| Crystal | Symmetry | System | Theory | Remark | Result |
|---|---|---|---|---|---|
| trigonal Ga₅AlN₆ | P31m | ε_biax = -0.75% in the (0001) plane | HSE06@PBE | - | calculated smallest direct gap 3.389 eV |
| monoclinic Ti₃SiSe₈ | C2/m | - | SevenNet-0 (machine-learned potential) | - | bulk modulus 39 GPa |
| monoclinic YBiSc₈Ga₂N₁₂ | C2/m | - | DFT-LDA | - | density of states within about 0.4 eV of the Fermi level 0.124 states/eV per atom |
| tetragonal MnFeNi₆ | P4/mmm | ε_biax = -2.4% in the (001) plane | MEAM (force field) | - | volume 11.0 Å³ per atom |
| C15 CaNi₂ | Fd3̄m | - | GGA-PBE | - | volume 15.6 Å³ per atom |
| monoclinic FePS₃ | C2/m | ε_biax = +2.4% in the (001) plane | optB88-vdW | not the ground state | calculated band gap 0.18 eV |
| CdCl₂ | - | 2D sheet, ε_biax = +0.8% in plane | DFT-LDA | - | ionization potential 8.01 eV |
| ordered W₀.₅Mo₀.₅S₂ | - | 2D sheet | MACE-MPA-0 (machine-learned potential) | without LO-TO splitting | top optical phonon 443 cm⁻¹ |
| tetragonal NaLaTa₂O₆ | P4/mmm | ε_biax = +2% in the (110) plane | PET-OMAD-S (machine-learned potential) | - | volume 13.0 Å³ per atom |
| monoclinic Ag₂Cu₃AuSn₂ | Pm | - | GGA-PBEsol | - | volume 16.1 Å³ per atom |
| wurtzite GaN | - | +4.5% biaxial strain parallel to (0001), zero out-of-plane strain | GGA-PBEsol | - | energy relative to the unstrained cell 57.50 meV/atom |
| CrFeAs2 | P-3m1 | +1.5% biaxial strain in the (0001) plane, other dimensions held | GGA-PBE | - | net moment 0.62 μB per atom |
| tetragonal Pb₂ZrSnO₆ | P4mm | - | SevenNet-l3i5 (machine-learned potential) | - | volume 14.7 Å³ per atom |
| ThCr2Si2-type BaCo₂As₂ | - | - | GGA-PBEsol | - | net moment 0.13 μB per atom |
| hexagonal YSi₂ | P6/mmm | ε_biax = +3% in the (0001) plane | rSCAN | - | density of states within about 0.2 eV of the Fermi level 0.577 states/eV per atom; energy relative to the unstrained cell 18.28 meV/atom; mean in-plane stress, positive in tension 5.235 GPa |
| rhombohedral ordered Ge₁.₅Si₁.₅N₄ | R3 | - | PW91 | - | mean electron mass 0.36 electron masses |
| PdPt | P4/mmm | on the lattice of NiPt | GGA-PBE | - | lowest optical phonon at the zone centre (negative if imaginary) 203.8 cm⁻¹ |
| hexagonal Zr₂Fe₃Ge | P6₃/mmc | ε_biax = -3.6% in the (0001) plane | DFT-LDA | - | volume 13.2 Å³ per atom |
| TaReB4 | P-6m2 | - | SevenNet-l3i5 (machine-learned potential) | - | volume 9.5 Å³ per atom |
| SnSi3C4 | P3m1 | - | GGA-PBE | - | static permittivity 11.4 |
| orthorhombic PbMgF₄ | Pmn2₁ | - | PET-MAD-S 1.6 (machine-learned potential) | - | volume 13.0 Å³ per atom |
| NbWTe3S | - | sheet | rev-vdW-DF2 | - | density of states within about 0.2 eV of the Fermi level 0.802 states/eV per atom |
| orthorhombic ordered MoS₁.₅Te₀.₅ | Ima2 | - | GGA-PBE | - | energy of formation -0.52 eV per atom |
| tetragonal MoGeSi | I4mm | ε_biax = +3% in the (001) plane | GGA-PBE | - | volume 15.2 Å³ per atom |